Calculated properties

crystal, space group, case, theory, calculated min. direct gap [eV]
tetragonal ordered Hf0.25Zr0.75O2, P-4m2, "-4.5% biaxial strain parallel to (001), zero out-of-plane strain", HSE06@PBE, 6.404
Ruddlesden-Popper Sr2TiO4, I4/mmm, -, GW (G0W0 from PBE), 4.015
tetragonal CsHf2InO6, P4/mmm, under 6 GPa, HSE06@PBE, 1.821
Sb2O2ClBr, -, sheet, PBEsol+D3, 1.796
orthorhombic AlBN2, Pmm2, -, vdW-DF2, 3.308
cubic Ba2O6TiZr, Fm-3m, initial symmetry R3m, HSEsol, 3.794
tetragonal Ba3HfO9Ti2, P4mm, -, r²SCANh, 3.226
Br4Hf2N4TiZr, -, "2D slab, +2.25% equibiaxial in-plane strain", GLLB-SC, 2.586